Computed values

compound & space group & system & method & remark & result & observed \\
\hline
omeiite (OsAs$_2$) & Pnnm & +0.5% equibiaxial strain in (010) & DFT-LDA & - & softest optical mode frequency at q = 0 (negative if unstable) 128.2 cm-1 & - \\
orthorhombic SnWS$_2$Te$_2$ & Imm2 & - & DFT (PBEsol) & - & average volume per atom 27.6 Å³/atom & - \\
orthorhombic titanium tungsten oxide TiWO$_5$ & Pmc2$_1$ & - & DFT (PBE) & doubtful: it includes the strain energy of another functional's geometry & enthalpy of formation -2.37 eV atom⁻¹ & - \\
ZrTiSe4 & - & sheet, +1.6% biaxial strain in its plane & r2SCAN meta-GGA & - & calculated bandgap 0.40 eV & - \\
GeBiSbTe4 & - & 2D sheet & DFT (PBE) & - & lattice parameter a 4.298 Å; avg. NN distance r$_{NN}$ 3.005 Å; z$_{max}$ − z$_{min}$ of the atomic positions 11.22 Å; shortest Te–X distance (X in the first shell) 2.845 Å; d$_{max}$ from Te to its first coordination shell 3.312 Å & - \\
rhombohedral NbSiC$_2$ & R3m & - & MACE-MPA-0 (machine-learned potential) & - & isotropic shear modulus μ (Hill approximation) 67.79 GPa; modulus of elasticity (Hill average) 177.9 GPa; second-order elastic constant C$_{11}$ 252.9 GPa; second-order elastic constant C$_{12}$ 103.4 GPa; second-order elastic constant C$_{13}$ 112.5 GPa; second-order elastic constant C$_{33}$ 254.8 GPa & - \\
rhombohedral iron oxide Fe$_2$O$_3$ & R-3c & -1% strain applied along the [11-20] axis & DFT (PBE) & - & density of states within about 0.2 eV of the Fermi energy 0.751 states/eV per atom; DOS spin polarization near E$_F$ -97.50 %; highest spin magnetic moment among all atomic sites 0.945 μB; strain energy -0.318 meV/atom; σ (uniaxial, tension positive) -0.645 GPa & unstrained Fe2O3 (α, corundum, R-3c): ordered moment = 5 μB (for Fe) \\
K2BrI & P4/mmm & +6.75% shear strain between [100] and [001] & GW (G0W0 from PBE) & - & calculated lowest direct bandgap 5.315 eV & - \\
hexagonal close-packed Al & - & starting from hexagonal close packing & DFT-LDA & - & incompressibility 81 GPa & Al (Fm-3m): bulk modulus = 75.5 GPa (293 K, 99.99% purity) \\
3C-SiC & - & +1.2% strain applied along the [001] axis & GLLB-SC & - & electron band mass 0.30 m_0 & unstrained SiC (zincblende, F-43m): electron mass = 0.31 m_e \\
Hf3S4Se2 & P-3m1 & +0.75% shear strain between [0001] and [1-100] & SevenNet-l3i5+D3(BJ) (machine-learned potential) & - & strain energy 0.060 meV/atom; shear stress τ 0.114 GPa & - \\
CuAu-ordered GaP$_{0.5}$As$_{0.5}$ & - & - & GW (G0W0 from PBE) & - & calculated lowest direct bandgap 1.538 eV & GaP0.5As0.5 (alloy, F-43m): smallest direct gap = 2.04 eV (polycrystal, 1e+17 carriers per cm³, 300 K, electroreflectance) \\
tetragonal ordered Sc$_{0.5}$Al$_{0.5}$N & P4/mmm & - & DFT (PBEsol) & - & isotropic shear modulus μ (Hill approximation) 177.7 GPa; modulus of elasticity (Hill average) 422.8 GPa; second-order elastic constant C$_{11}$ 487.6 GPa; second-order elastic constant C$_{12}$ 64.93 GPa; second-order elastic constant C$_{13}$ 133.3 GPa & - \\
orthorhombic tungsten chromium oxide WCrO$_6$ & Pmma & - & DFT (PBE) & - & enthalpy of formation -1.77 eV atom⁻¹ & - \\
SiGe5P8 & Pm & - & DFT (PBEsol) & - & theoretical density 3.412 g cm⁻³; avg. NN distance r$_{NN}$ 2.306 Å; lattice parameter a 9.695 Å; lattice constant b 3.737 Å; lattice constant c 9.830 Å; interaxial angle β in the conventional cell 119.2 ° & - \\
Nb2TiVO8 & C2/m & - & DFT (PBEsol) & - & total magnetic moment per atom 0.21 Bohr magnetons per atom & - \\
fluorite-type PtGa2 & Fm-3m & - & PET-OMAD-S (machine-learned potential) & - & incompressibility 124 GPa & - \\
orthorhombic HfWSi$_2$O$_8$ & Imm2 & +2% equibiaxial strain in (001) & PET-OMat-S (machine-learned potential) & - & strain energy 9.193 meV/atom; mean biaxial stress (tension positive) 6.798 GPa & - \\
monoclinic chromium manganese vanadium oxide CrMnV$_2$O$_7$ & C2 & - & DFT-LDA & - & average volume per atom 11.3 Å³/atom & - \\
tetragonal barium copper tin sulfide BaCuSnS$_4$ & I4mm & - & SevenNet-l3i5 (machine-learned potential) & - & softest optical mode frequency at q = 0 (negative if unstable) -57.45 cm-1 & - \\
tetragonal ordered PbHf$_{0.5}$Ti$_{0.5}$O$_3$ & I4/m & - & HSE06 hybrid DFT & doubtful: the step to a band edge, which was taken from another method's bands, may not hold here & calculated bandgap 3.54 eV & - \\
CdZn2S2Se & P3m1 & +2.4% biaxial strain in the (0001) plane, other dimensions held & mBJ & - & hole effective mass (harmonic mean over directions) 0.568 m_0 & - \\
rock-salt GeSe & Fm-3m & - & PET-OMAD-S (machine-learned potential) & - & energy relative to the R3m phase 7.70 meV/atom & - \\
cubic Nb-Ag compound Nb$_3$Ag & Pm-3m & - & DFT (PBEsol) & without LO-TO splitting & ω$_{max}$(Γ) 225 cm-1 & - \\